Simulation summary

Calculations on TiB2(0001) (P6/mmm)/Cs2GeF6(111) (Fm-3m), coincidence cell 3 with r²SCAN+rVV10 yield a shortest nearest-neighbour distance across the interface of 3.26 Å and a potential step due to the interface dipole of 0.610 eV.
Calculations on Pt(100) (Fm-3m)/MgSe2(100) (Pa-3) with r²SCAN+rVV10 yield a shortest nearest-neighbour distance across the interface of 2.39 Å and a potential step due to the interface dipole of 0.530 eV.
Calculations on Ta2Se(001) (P4/nmm)/GeO2(100) (P42/mnm) with r²SCAN+rVV10 yield a shortest nearest-neighbour distance across the interface of 2.95 Å and a potential step due to the interface dipole of -1.97 eV.
With r²SCAN+rVV10, we obtain for Li3TaO4(001) (C2/c)/Si(100) (Fd-3m) a shortest nearest-neighbour distance across the interface of 1.69 Å and a potential step due to the interface dipole of -2.04 eV.
Calculations on Mg(0001) (P63/mmc)/RuAl2(001) (Fddd) with r²SCAN+rVV10 yield a shortest nearest-neighbour distance across the interface of 2.59 Å and a potential step due to the interface dipole of -0.584 eV.
With r²SCAN+rVV10, we obtain for CuBr(110) (F-43m)/Au2O3(110) (Fdd2) a shortest nearest-neighbour distance across the interface of 1.78 Å.
Calculations on Fm-3m NbN(100) on I-4 BAsO4(100) with r²SCAN+rVV10 yield a shortest nearest-neighbour distance across the interface of 1.93 Å and a potential step due to the interface dipole of -3.09 eV.
With r²SCAN+rVV10, we obtain for WC(11-20) (P-6m2)/SiO2(10-10) (P3221) a shortest nearest-neighbour distance across the interface of 1.85 Å.
Calculations on GeTe(100) (Fm-3m)/InP(100) (F-43m), coincidence cell 2 with r²SCAN+rVV10 yield a shortest nearest-neighbour distance across the interface of 2.38 Å.
Calculations on Sc2C(0001) (P-3m1)/PdSe(001) (P42/mbc) with r²SCAN+rVV10 yield a shortest nearest-neighbour distance across the interface of 2.54 Å and a potential step due to the interface dipole of -0.904 eV.
Calculations on Ga(001) (Cmce)/C(111) (Fd-3m) with r²SCAN+rVV10 yield a shortest nearest-neighbour distance across the interface of 2.01 Å.
With r²SCAN+rVV10, we obtain for CoSi(111) (P213)/MoS2(0001) (P63/mmc) a shortest nearest-neighbour distance across the interface of 2.21 Å and a potential step due to the interface dipole of -0.131 eV.